Calculated properties

chlorine-functionalized SiO2(101) in the α-cristobalite phase with 4.9 Cl per nm², reaction Cl* + aniline → NHPh* + HCl, cell footprint 1.63 nm² / optB88-vdW//r2SCAN+rVV10 (remark: not checked against measurements) / E(adsorbed products) − E(separated reactants): -0.36 eV / ΔE_rxn (separated reactants → separated products): -0.01 eV / by-product desorption energy: 0.36 eV
H-transfer step from adsorbed CHOH to the Ir(211) surface, CHOH* → HCO* + H* / rev-vdW-DF2 (remark: not checked against measurements) / ΔE_rxn (species adsorbed separately): -0.57 eV
clean (0001) facet of Ru, reaction SiH3(NiPr2) → SiH2(NiPr2)* + H* (SiH3(NiPr2) = (diisopropylamino)silane), cell footprint 1.01 nm² / RPBE//r2SCAN+rVV10 (remark: not checked against measurements; other bonds change too) / E(adsorbed products) − E(separated reactants): -2.35 eV
amorphous HfO2 with 6.7 OH per nm², reaction O-H* + HfCl4 → O-HfCl3* + HCl at a full inhibitor layer of trimethoxy(propyl)silane (bound by Si(nPr)(OMe)3 + H* → SiC5H13O2* + CH4O; 2.5 per nm²), 1.19 nm² cell / r2SCAN+rVV10 (remark: not checked against measurements; one patch of a glass that a learned potential made) / ΔE_rxn (separated reactants → separated products): 0.11 eV
Ti(NH2)(HI)(a) → Ti(NH2)(a) + HI(a), TiN(100), N/Ti termination / rev-vdW-DF2 (remark: this method puts whole depositions too far uphill) / ΔE_rxn (species adsorbed separately): 0.65 eV
OH-covered wurtzite CoO(0001) (5.7 bridging OH/nm²) as a model for the native oxide on Co, reaction O-H* + Ru(EtCp)2 → O-Ru(EtCp)* + EtCpH (Ru(EtCp)2 = bis(ethylcyclopentadienyl)ruthenium) at a full inhibitor layer of acetic acid (bound by AcOH + OH* → C2H3O2* + H2O; 5.7 per nm²), less one molecule per cell,, cell footprint 1.40 nm² / rev-vdW-DF2//r2SCAN+rVV10 (remark: not checked against measurements; this method nearly closes the oxide's gap) / E(adsorbed products) − E(separated reactants): 1.05 eV / ΔE_rxn (separated reactants → separated products): 1.57 eV
the reaction CH3CH2CHC* → CH3CHCHC* + H* on Si-terminated C49-TiSi2(021) (axes a < c < b) / RPBE//rev-vdW-DF2 (remark: not checked against measurements) / ΔE_rxn (species adsorbed separately): 0.15 eV
otherwise clean Si(001)-2×1, strained by −1.5% in its plane, reaction H* + H* → H2(g) (recombinative desorption) at neighbouring atoms of two dimers in one row (Si-H and Si-H), 2.29 nm² cell / r2SCAN+rVV10 (remark: not checked against measurements; a state with two lone dangling bonds may have a lower, spin-polarized form) / energy change of reaction, final state = separated products: 1.89 eV / reaction energy to the adsorbed products, before desorption: 1.82 eV / product desorption energy: 0.07 eV
elementary step CH3NCH2* → CH3NCH* + H* at the Al/Sc-terminated (111) surface of Al3Sc / RPBE//rev-vdW-DF2 (remark: not checked against measurements) / ΔE_rxn (species adsorbed separately): 0.13 eV
the reaction CH3NH* → CH3N* + H* on Mo(321) / rev-vdW-DF2 (remark: not checked against measurements) / ΔE_rxn (species adsorbed separately): -0.50 eV
surface reaction CHNH2_ads → CHNH_ads + H_ads on NiSi(010) terminated by both Ni and Si atoms (axis convention b < a < c) / RPBE//rev-vdW-DF2 (remark: not checked against measurements) / ΔE_rxn (species adsorbed separately): -0.11 eV
H-transfer step from adsorbed CCHCHCHCHO to the Ni(111) surface, CCHCHCHCHO* → CCHCHCHCO* + H* / rev-vdW-DF2 (remark: not checked against measurements) / ΔE_rxn (species adsorbed separately): -0.30 eV
clean (110) facet of W, reaction [C2H5S]* + HfCl4 → Cl* + [C2H5S]HfCl3 at a full inhibitor layer of diethyl disulfide (bound by Et2S2 → 2 C2H5S*; 2.7 per nm²), cell footprint 1.48 nm² / optB88-vdW//r2SCAN+rVV10 (remark: not checked against measurements) / E(adsorbed products) − E(separated reactants): -0.34 eV / ΔE_rxn (separated reactants → separated products): 0.95 eV
amorphous Al2O3, reaction Al-O + H2 → Al-H + H-O of one molecule with one Al-O bond, at one 1.83 Å bond picked as typical, with the attacked Al bonded to 5 O, and the leaving O to 3 Al at angles of 98° and 107° to the bond / r2SCAN on r2SCAN+rVV10 geometries (remark: the same calculation in r2SCAN+rVV10 missed its lab check on reaction energies; a learned potential made the glass; other bonds change too; the search is unsure in glasses with a metal) / reaction energy ΔE referenced to the isolated molecule and the bare glass, negative if favorable: 1.72 eV
SiBrI(ads) → SiBr(ads) + I(ads) on Si-terminated tetragonal WSi2(112) / r2SCAN+rVV10//rev-vdW-DF2 (remark: not checked against measurements) / ΔE_rxn (species adsorbed separately): -0.34 eV
the reaction AlCpCl2* → AlCpCl* + Cl* on Al-terminated RuAl(100) / RPBE//rev-vdW-DF2 (remark: this method puts whole depositions too far uphill) / ΔE_rxn (species adsorbed separately): 0.24 eV
formation of C5H5* and SiCl2* from cyclo[CH(SiCl2)CHCHCHCH]* on silicon-terminated TiSi(210) (axis convention b < c < a) / r2SCAN+rVV10//rev-vdW-DF2 (remark: not checked against measurements) / ΔE_rxn (species adsorbed separately): -0.21 eV
the reaction Hf(N(CH3)2)2N* → Hf(N(CH3)2)N* + N(CH3)2* on Hf/N-terminated HfN(100) / RPBE//rev-vdW-DF2 (remark: this method puts whole depositions too far uphill; the program warned about an electronic state) / ΔE_rxn (species adsorbed separately): 0.72 eV
hydrogenated amorphous silicon carbon nitride (SiCN:H) with 39 at.% H (model composition Si36N22C28H54), reaction Si-C + CH3OH → Si-OCH3 + H-C of one molecule with one Si-C bond, averaged over 3 representative bonds / r2SCAN+rVV10 (remark: this method missed its lab check on reaction energies; the glass is a bond-switching model; many such bonds gave no path) / reaction energy ΔE referenced to the isolated molecule and the bare glass, negative if favorable: 0.67 eV
SiF2N(CH3)2* → N(CH3)2* + SiF2* on the Si-terminated (10-11) surface of hexagonal MoSi2 / RPBE//rev-vdW-DF2 (remark: not checked against measurements) / ΔE_rxn (species adsorbed separately): -0.03 eV
Cu native-oxide surrogate, Cu2O(100) with 5.6 bridging OH per square nanometer, reaction [C4H12NSi]* + Ru(tmm)(CO)3 → [C4H12NSi]Ru(tmm)(CO)2* + CO (Ru(tmm)(CO)3 = tricarbonyl(trimethylenemethane)ruthenium) at a full inhibitor layer of bis(dimethylamino)dimethylsilane (bound by SiMe2(NMe2)2 + H* → SiC4H12N* + C2H7N; 1.4 per nm²), less one molecule per cell,, cell footprint 1.43 nm² / HSE06-D3(BJ)//r2SCAN+rVV10 (remark: not checked against measurements) / E(adsorbed products) − E(separated reactants): 0.60 eV / ΔE_rxn (separated reactants → separated products): 0.85 eV
amorphous Si2N2O with 1.7 NH2, 3.4 OH and 3.4 NH per nm², etch step (*NH)2(*O)Si(OH) + HF(g) → (*NH)2(*O)SiF + H2O(g) (HF replacing OH), at the Si that starts bonded to O at 1.62, O at 1.66, N at 1.70 and N at 1.73 Å, whose 1.62 Å bond breaks, 1.18 nm² cell / HSE06-D3(BJ)//r2SCAN+rVV10 (remark: not checked against measurements; its edge-sharing tetrahedra may be unusually reactive; one patch of a glass that a learned potential made; one site of one small amorphous model; the surface is metastable, as it has a lower form) / ΔE (separated reactants → separated products): -0.24 eV / reaction energy ΔEr (free reactants to adsorbed products, desorption excluded): -0.65 eV / desorption energy of the gas-phase product: 0.41 eV
Si-terminated CoSi2(111): SiCl3OC(CH3)(CHC(CH3)(O))* -> SiCl2OC(CH3)(CHC(CH3)(O))* + Cl* / optB88-vdW//rev-vdW-DF2 (remark: not checked against measurements; a lower, chelated state may have been missed) / ΔE_rxn (species adsorbed separately): -0.67 eV
the reaction CoH(PF3)4* + H* → Co(PF3)4* + H2* on Co/Si-terminated CoSi(100) / rev-vdW-DF2 (remark: this method puts whole depositions too far uphill) / ΔE_rxn (species adsorbed separately): -0.31 eV
porous carbon-doped oxide (SiCOH) with a methyl-to-silicon ratio of 2:3 (Si27C18O45H54 supercell), reaction Si-CH3 + NH3 → Si-NH2 + CH4 of one molecule with one Si-CH3 bond, averaged over 3 representative bonds / r2SCAN on r2SCAN+rVV10 geometries (remark: the same calculation in r2SCAN+rVV10 missed its lab check on reaction energies; the glass is a bond-switching model) / reaction energy (relative to the gas-phase molecule and pristine glass, by-product in the gas phase, negative if exothermic): -0.70 eV
step in which adsorbed CHCHCHO and adsorbed O react to give adsorbed CCHCHO and adsorbed OH on Cu(111) / RPBE//rev-vdW-DF2 (remark: not checked against measurements) / ΔE_rxn (species adsorbed separately): -0.19 eV
the reaction AlCl* + H* → Al* + HCl* on Al/Ni-terminated NiAl(110) / optB88-vdW//rev-vdW-DF2 (remark: this method puts whole depositions too far uphill) / ΔE_rxn (species adsorbed separately): 2.16 eV
H-transfer step from adsorbed Co(CH2CHCH2) to the Co(0001) surface, Co(CH2CHCH2)* → Co(CH2CHCH)* + H* / rev-vdW-DF2 (remark: this method puts whole depositions too far uphill) / ΔE_rxn (species adsorbed separately): -0.14 eV
4H-SiC(0001), with one H on each top Si atom, etch step (*C)2SiF2 + HF(g) → (*C)SiF3 + *CH (HF breaking the Si-C back bond; once the site has reacted with 1 HF), 0.98 nm² cell / rev-vdW-DF2//r2SCAN+rVV10 (remark: not checked against measurements; on the hexagonally stacked one of this polytype's two terraces; other bonds change too) / reaction energy ΔEr (product relative to isolated reactants): -0.75 eV
reaction MoH(Cp)* → Mo(Cp)* + H* on Mo/N-terminated β-Mo2N(001) / optB88-vdW//rev-vdW-DF2 (remark: this method puts whole depositions too far uphill) / ΔE_rxn (species adsorbed separately): 0.29 eV
SiHF3(a) → SiHF2(a) + F(a) on the Si-terminated (111) face of NiSi2 / RPBE//rev-vdW-DF2 (remark: not checked against measurements) / ΔE_rxn (species adsorbed separately): -0.31 eV
the reaction SiCH3* + H* → CH4* + Si* on Si-terminated PtSi(011) (axes b < a < c) / optB88-vdW//rev-vdW-DF2 (remark: not checked against measurements) / ΔE_rxn (species adsorbed separately): 0.74 eV